DFT results

* amorphous Si65Al23Ba12 oxynitride with 19% N: r2SCAN+rVV10 (remark: a learned potential made the glass) average Born dynamical charge of aluminum 2.72 e, average Born dynamical charge of barium 2.65 e, average Born dynamical charge of nitrogen -2.05 e, average Born dynamical charge of oxygen -1.79 e, average Born dynamical charge of silicon 3.10 e
* amorphous Fe67B25P8: DFT-r2SCAN (remark: a learned potential made the glass) harmonic specific heat at 100 K 0.234 J/g·K, harmonic specific heat at 150 K 0.341 J/g·K, harmonic specific heat at 200 K 0.411 J/g·K, harmonic specific heat at 250 K 0.458 J/g·K, harmonic specific heat at room temperature 0.488 J/g·K, harmonic specific heat at 400 K 0.525 J/g·K
* amorphous 89.5TiO2–5.3La2O3–5.3ZrO2 (mol%): r2SCAN+rVV10 (remark: a learned potential made the glass; this method failed its lab check; its conductivities tend to be low) Allen-Feldman thermal conductivity at room temperature 1.11 W/(m·K), thermal diffusivity coefficient at room temperature 0.425 mm²/s
* amorphous 87SiO2–13P2O5 (mol%): r2SCAN+rVV10 (remark: a learned potential made the glass) mass density (ρ) 2.36 g cm⁻³
* amorphous Co47Fe34B19: DFT-r2SCAN (remark: a learned potential made the glass; this method failed its lab check) phononic thermal conductivity kph at room temperature 0.95 W/(m·K)
* amorphous AlN, interstitial N: DFT-HSE06 (remark: this method missed its lab check in oxides; a learned potential made the glass; only 2 of 6 sites gave a value) σ of the vertical level E − EV over sites, q = 0 → +1 0.06 eV
* amorphous 82.4SiO2–17.6P2O5 (mol%): r2SCAN+rVV10 (remark: a learned potential made the glass; this method failed its lab check; its conductivities tend to be low) thermal conductivity (Allen-Feldman, 600 K) 1.01 W/(m·K)
* amorphous Sb13Se48Te39: r2SCAN+rVV10 (remark: a learned potential made the glass) harmonic specific heat at 100 K 0.193 J/g·K, harmonic specific heat at 150 K 0.216 J/g·K, harmonic specific heat at 200 K 0.226 J/g·K, harmonic specific heat at 250 K 0.231 J/g·K, harmonic specific heat at room temperature 0.234 J/g·K, harmonic specific heat at 400 K 0.237 J/g·K
* amorphous Si0.9Zr0.1O0.959N0.694: r2SCAN+rVV10 (remark: a learned potential made the glass; this method failed its lab check; its conductivities tend to be low) Allen-Feldman thermal conductivity at room temperature 1.01 W/(m·K), thermal diffusivity coefficient at room temperature 0.514 mm²/s
* amorphous 31B2O3–27.8Al2O3–41.3SiO2 (mol%): r2SCAN with HSE06's shift (remark: a learned potential made the glass) theoretical optical gap E_opt from Tauc extrapolation 6.779 eV, refractive index n at λ = 633 nm 1.509
* amorphous Hf51Al36Zr13 oxide: r2SCAN+rVV10 (remark: a learned potential made the glass) Cahill–Pohl κ_min at room temperature 1.1 W/(m·K), Cahill-Pohl minimum thermal conductivity at high temperature 1.2 W/(m·K), longitudinal sound velocity vl 5.53 km/s, transverse speed of sound 2.91 km/s
* amorphous 70.1Al2O3–16.8La2O3–13.1HfO2 (mol%): r2SCAN+rVV10 (remark: a learned potential made the glass) harmonic specific heat at 500 K 0.657 J/g·K, harmonic specific heat at 600 K 0.687 J/g·K